- interstitial H in amorphous InGaZnO4 (cooled at 270 K/ps), 168-atom sample no. 5: r2SCAN (remark: a learned potential made the glass; not checked against measurements; the RPA puts such levels lower in energy) transition level below conduction band (+1/-1, between each charge's most stable site, counting only the hydride at -1) -0.83 eV, transition level below conduction band (+1/-1, between each charge's most stable site) -0.21 eV
- 4H-SiC (space group P63mc), vacancy of Si, 4H polytype, charge -2, spin 1, on the quasi-cubic site of Si, about Cs symmetry, nucleus: C with 3 Si at 1.83 Å, with the most spin: r²SCAN on HSE06 geometries (remark: not fully relaxed; in a test radical the isotropic part was over 25% off the all-electron value) isotropic ¹³C hyperfine coupling a 78.6 MHz, axial ¹³C hyperfine coupling b (A∥ = a + 2b) 26.3 MHz
- β-Si3N4(0001) surface terminated with 6.0 NH2 and 6.0 NH per nm², band of the bend of NH bonded to two Si (2 modes per cell) at the reacting site after the step N-H* + SiH3(NiPr2) → N-SiH3* + HNiPr2, 1.5 nm² cell: PBEsol (remark: not checked against measurements; the product may have lower forms) infrared intensity (per cell, field normal to the surface) 90 km/mol
- gaseous Sc(acac)3, acac: acetylacetonate: PBE0-D3(BJ) dipole moment 0.05 D, HOMO energy -6.43 eV, calculated HOMO-LUMO gap 5.08 eV, zero-point energy 887.8 kJ/mol, standard entropy at 298 K 724 J/(mol K)
- a shorted capacitor of tetragonal (P4mm) KNbO3 (001) between Au(001) electrodes, 17 cation planes thick, ending in NbO2, fcc Au strained to fit the film, abrupt single-domain model: PBEsol with a finer k-mesh on r²SCAN+rVV10 geometries (remark: the same calculation in r2SCAN+rVV10 missed its lab check; sensitive to the k-mesh; carriers spilled into the film in r2SCAN+rVV10, so barriers and fields reflect a pinned band edge, not the interface; includes any change in the interface's bonding) change in the electron barrier on polarization switching (pointing away from the electrode minus toward it) 0.12 eV
- baddeleyite-type HfO2, F(O)–N(i) pair, charge +1, spin 1/2, on the O site with 3 Hf at a mean 2.08 Å, about C1 symmetry: PBEsol on HSE06 geometries (remark: this charge is never the stable one) net spin on all the F atoms 0.00 electrons, net spin on all the Hf atoms 0.00 electrons, net spin on all the N atoms 0.65 electrons, net spin on all the O atoms 0.34 electrons
- the aqueous cleavage of the Si-Ge bond of SiH(GeH3)2-GeH3 (a cluster model of SiGe) by HF, 3 further explicit waters, etchant at 1 mol/L, associative path: r²SCAN-D4/SMD//B3LYP-D4 (remark: this method missed its lab check; in ωB97M-V/SMD it lies below a neighboring minimum, so is no barrier from that side) Gibbs energy of the first transition state relative to the separated reactants (Si-F forms and 2 H transfers, 25 °C) 76.4 kJ/mol, Gibbs energy of the third transition state relative to the separated reactants (H transfer, 25 °C) 89.4 kJ/mol
- an isolated pair of neutral Mg and Bi atoms, lowest electronic state found, spin-unrestricted: scalar-relativistic r²SCAN expectation value of S² (0.25 Å apart) 0.75, expectation value of S² (0.3 Å apart) 0.75, expectation value of S² (0.35 Å apart) 0.75, expectation value of S² (0.4 Å apart) 0.75, expectation value of S² (0.45 Å apart) 0.75, expectation value of S² (0.5 Å apart) 0.75
- clean Rh(111), Cl atom (bonded to 3 Rh of the surface; one of 4 alike) of reacted GeCl4 (split into Ge (on Rh) and 4 × Cl (on Rh)), coverage 1.01 per nm²: PBEsol ΔSCF on r²SCAN+rVV10 geometries (remark: not checked against measurements; other products may be lower) core-level Cl 2p3/2 binding-energy shift (relative to Cl bonded to Ge in gaseous GeCl4, after adding the adsorbate-free surface's work function) -2.49 eV
- gaseous Sb(SH)3, name: tris(sulfanyl)antimony: ωB97X-D3(BJ) shortest Sb-S distance (center to ligand) 2.394 Å, longest Sb-S distance (center to ligand) 2.401 Å, smallest S-Sb-S angle 89 degrees, largest S-Sb-S angle 101 degrees
- α-cristobalite SiO2(101) surface with 4.9 single silanol groups per nm², N atom (in C7H20HfN3; bonded to 2 C and Hf; one of 2 alike) of the adsorbed product of the step O-Hf(NEtMe)3* + MeNH2 → O-Hf(NHMe)(NEtMe)2* + HNEtMe (earlier: Hf(NEtMe)4 binds at O-H and loses NEtMe as HNEtMe), coverage 0.61 per nm²: PBEsol ΔSCF on r²SCAN+rVV10 geometries (remark: not checked against measurements; the product may have lower forms) core-level N 1s binding-energy shift (relative to N bonded to 2 C and Hf in gaseous Hf(NEtMe)4) 0.04 eV
- decomposition of chemisorbed or physisorbed CCHCHCHC to surface-bound CCHCHCC and H on Al/Co-terminated CoAl(110): harmonic transition-state theory on rev-vdW-DF2 (remark: this method missed its lab check on barriers) log10 of the forward rate constant in s⁻¹ (200 °C) -4.7, log10 of the forward rate constant in s⁻¹ (300 °C) -1.6, log10 of the forward rate constant in s⁻¹ (400 °C) 0.7, log10 of the backward rate constant in s⁻¹ (300 °C, per site at unit coverages) -0.3
- Si(111) covered by 1 ML H (one per top Si atom), etch step (*Si)2SiF2 + H2O(g) → (*Si)SiF2(OH) + *SiH (H2O breaking the Si-Si back bond; once the site has reacted with 1 HF), 1.15 nm² cell: transition-state theory on ωB97M-V//r²SCAN+rVV10 with a CCSD(T) cluster correction (remark: r2SCAN+rVV10 missed its lab check on barriers) log10 of the rate of crossing the barrier in s⁻¹ (from the gas at 1 Torr, per free site, 25 °C) -17.5, log10 of the rate of crossing the barrier in s⁻¹ (from the gas at 1 Torr, per free site, 250 °C) -9.0, log10 of the rate of crossing the barrier in s⁻¹ (from the gas at 1 Torr, per free site, 600 °C) -4.4, log10 of the rate constant of crossing the barrier in s⁻¹ (from the adsorbed state, 25 °C) -11.2, log10 of the rate constant of crossing the barrier in s⁻¹ (from the adsorbed state, 250 °C) -1.8
- amorphous In-Ga-Zn oxide (In:Ga:Zn = 3:1:1), O atom (bonded to 3 In; to 3 In and 1 Ga without the defect; 3.03 Å from the defect) at an O vacancy (charge +2; the missing O was bonded to 3 In; nearest metals In at 2.6 Å, In at 2.6 Å, In at 2.7 Å, In at 3.1 Å and In at 3.5 Å): r2SCAN (remark: such values missed their lab check; a learned potential made the glass) quadrupole coupling C_Q of ¹⁷O 4.16 MHz, field-gradient asymmetry η 0.43
- the reaction Si3H8* → SiH3SiHSiH3* + H* on Si/Ti-terminated C54-TiSi2(131) (axes a < b < c): RPBE//rev-vdW-DF2 (remark: it probably has a faster way to split) activation barrier from the adsorbed reactant 0.12 eV, energy of the transition state relative to the gas-phase reactant -0.56 eV
- gaseous SiClBr3, name: tribromochlorosilane: binary-encounter-Bethe (BEB) theory on Hartree-Fock orbitals with an ωB97M-V threshold (remark: not checked against measurements) peak total electron-impact ionization cross section 16.5 Å², electron energy at the peak of the ionization cross section 66 eV
- the gas-phase dissociation H2NCH2CH2NH2 → NH2CH2CH2 + NH2, parent molecule: ethylenediamine: r²SCAN-D4//ωB97X-D3(BJ) (remark: not checked against measurements) bond dissociation energy at 0 K 3.30 eV
- gaseous NbCl5(CO)⁺, doublet, cation of: carbonylpentachloroniobium: ωB97X-D3(BJ) shortest Nb-Cl distance (center to ligand) 2.194 Å, longest Nb-Cl distance (center to ligand) 2.430 Å, Nb-C distance 2.469 Å, smallest C-Nb-Cl angle 78 degrees, largest C-Nb-Cl angle 175 degrees, smallest Cl-Nb-Cl angle 63 degrees
- amorphous In-Zn oxide (In:Zn = 1:2), O atom (neighbours Zn at 1.93 Å (which has 4 O), Zn at 2.00 Å (4 O), Zn at 2.17 Å (4 O), In at 2.23 Å (4 O); 2.59 Å from the defect) at interstitial H (charge -1; as H on metal; nearest metals Zn at 1.6 Å, In at 1.9 Å, Zn at 2.7 Å, Zn at 2.8 Å and Zn at 2.8 Å): LAK on r²SCAN geometries (remark: such values missed their lab check; a learned potential made the glass; the structure isn't a minimum in HSE06; usually not the lowest form at this charge) quadrupole coupling C_Q of ¹⁷O 1.05 MHz, field-gradient asymmetry η 0.28
- niobium substituting for tungsten in a free-standing 2H Janus WSSe single layer: dielectric-dependent range-separated hybrid r²SCAN (remark: depends on the cell's size; a charge is only barely stable; such values missed their lab check) transition level above valence band (+1/0) 0.09 eV, transition level below conduction band (+1/0) 2.67 eV, transition level relative to the vacuum level (+1/0) -6.03 eV
- bare TiN(100), full inhibitor layer of hexamethyldisilazane (bound by SiMe3(NHSiMe3) → Si2C6H18N* + ½ H2), 1.78 nm² cell, 1.7 molecules per nm²: r²SCAN+rVV10 (remark: its electronic state is in doubt) work function 3.10 eV
- zircon (ZrSiO4), N(O), charge 0, spin 1/2, about Cs symmetry, nucleus: Si with 3 O at 1.62 Å and 1 N at 1.71 Å, 1.71 Å from the atom with the most spin: HSE06 (remark: the isotropic part lacks core polarization) principal ²⁹Si hyperfine value (smallest in size) 32.4 MHz, principal ²⁹Si hyperfine value (middle in size) 33.2 MHz, principal ²⁹Si hyperfine value (largest in size) 35.9 MHz
- t-Hf0.5Zr0.5O2 (space group P42/nmc) co-doped with 6.25% Y and 3.12% Ti on cation sites plus 1.56% compensating V_O per O site, stress-free, one quasi-random Zr15Hf14Y2TiO63 cell: HSE06 (remark: the same calculation in r2SCAN+rVV10 missed its lab check) mean static permittivity (at fixed strain) 39.9, lowest principal static permittivity (at fixed strain) 21.6, middle principal static permittivity (at fixed strain) 46.5, highest principal static permittivity (at fixed strain) 51.7
- Si–O bond cleavage in Si(OH)F2-OSiH3 (a cluster model of SiO2) by HF2⁻ in aqueous solution, no further explicit waters, etchant at 1 mol/L, associative path: LC-ωPBE-D3(BJ)/SMD//B3LYP-D4 (remark: this method missed its lab check; the change with temperature is unreliable; with so few waters the separated reactants lie too high, so the etchant seems too reactive) log10 of the Eyring rate per bond in s⁻¹ (80 °C, 1 mol/L of etchant) 5.5